First-principles data

- wurtzite Al0.75Sc0.25N with 8.33% Y on the cation sublattice, single-domain (0001) epitaxial film, -1% biaxial strain, alloy modeled by one Al32Sc12Y4N48 SQS: r2SCAN+rVV10 (remark: not checked against measurements) elastic constant C11 300 GPa, elastic constant C12 157 GPa, elastic constant C13 130 GPa, elastic constant C33 243 GPa, elastic constant C44 88 GPa
- wurtzite GaN with Mg on 25% of the cation sites and Ti on 25% of the cation sites, stress-free, one quasi-random Ga24Mg12Ti12N48 cell, single domain: HSE06 (remark: not checked against measurements) elastic constant C11 286 GPa, elastic constant C12 129 GPa, elastic constant C13 113 GPa, elastic constant C33 251 GPa, elastic constant C44 81 GPa
- polar orthorhombic (Pca21) HfO2 with Sn on 6.25% of the cation sites, (001) film at +2% biaxial strain, one quasi-random Hf30Sn2O64 cell, single domain, axis 1 the long one and 3 along the polarization as counted from fluorite: r2SCAN (remark: not checked against measurements) elastic constant C11 160 GPa, elastic constant C22 368 GPa, elastic constant C33 358 GPa, elastic constant C23 102 GPa, elastic constant C13 29 GPa, elastic constant C12 41 GPa
- polar orthorhombic (Pca21) HfO2 with B on 12.5% of the cation sites and compensating vacancies on 3.12% of the O sites, stress-free, one quasi-random Hf28B4O62 cell, single domain, axis 1 the long one and 3 along the polarization as counted from fluorite: PBEsol (remark: not checked against measurements) elastic constant C11 303 GPa, elastic constant C22 298 GPa, elastic constant C33 344 GPa, elastic constant C23 98 GPa, elastic constant C13 98 GPa, elastic constant C12 99 GPa
- wurtzite Ga0.75Sc0.25N with 4.17% La on the cation sublattice, single-domain, fully relaxed Ga34Sc12La2N48 supercell, one special quasi-random structure: LDA (remark: not checked against measurements) elastic constant C11 279 GPa, elastic constant C12 144 GPa, elastic constant C13 122 GPa, elastic constant C33 247 GPa, elastic constant C44 71 GPa
- wurtzite Al0.67Sc0.33N with 16.7% Ga on the cation sublattice, single-domain (0001) epitaxial film, -2% biaxial strain, alloy modeled by one Al24Sc16Ga8N48 SQS: PBEsol (remark: not checked against measurements) elastic constant C11 305 GPa, elastic constant C12 158 GPa, elastic constant C13 133 GPa, elastic constant C33 252 GPa, elastic constant C44 76 GPa
- polar orthorhombic (Pca21) ZrO2 with Ge on 6.25% of the cation sites, (001) film at +1% biaxial strain, one quasi-random Zr30Ge2O64 cell, single domain, axis 1 the long one and 3 along the polarization as counted from fluorite: r2SCAN+rVV10 (remark: not checked against measurements) elastic constant C11 263 GPa, elastic constant C22 362 GPa, elastic constant C33 364 GPa, elastic constant C23 126 GPa, elastic constant C13 83 GPa, elastic constant C12 95 GPa
- polar orthorhombic ZrO2 (space group 29) with a cation-site C fraction of 6.25%, fully relaxed (zero stress), one Zr30C2O64 SQS realization, single ferroelectric domain, Voigt axes 1 ∥ long lattice vector and 3 ∥ P counted from fluorite: LDA (remark: not checked against measurements) elastic constant C11 361 GPa, elastic constant C22 359 GPa, elastic constant C33 370 GPa, elastic constant C23 130 GPa, elastic constant C13 127 GPa, elastic constant C12 143 GPa